Computed values

## Sc6In2CN [Fm-3m], Pb substituting for In, 1 in 8
DFT-PBE results
density of states within about 0.4 eV of the Fermi level: 0.382 states/eV per atom